Calculated properties

Nb4GaSi in I422, on the lattice of Zr4GaSi | HSE (remark: without LO-TO splitting) | top optical phonon: 296 cm⁻¹